First-principles data

Within r2SCAN meta-GGA, a nitrogen atom occupying an oxygen lattice site (next to 2 Ni and 1 Te) in NiTeO₄ (P2₁/c) (1 in 24) is found to have a M_tot per cell of 1 μ_B and a largest atomic spin magnetic moment of 1.705 μ_B.

Ge substituting for Al in AlTiNbO6 (Cc) (1 in 4) was studied in r2SCAN meta-GGA, where its M_tot per cell equals 1 μ_B and its largest atomic spin magnetic moment equals 0.411 μ_B.

Hf substituting for Mg in wurtzite MgTe (P63mc) (1 in 18) was studied in rMS-RPBEl, where its M_tot per cell equals 1.998 μ_B and its largest atomic spin magnetic moment equals 1.143 μ_B.

A mercury atom occupying a thallium lattice site in CsTlTe (P3m1) (1 in 9) was studied in DFT (PBEsol) (remark: doubtful), where its M_tot per cell equals 0.246 μ_B and its largest atomic spin magnetic moment equals 0.036 μ_B.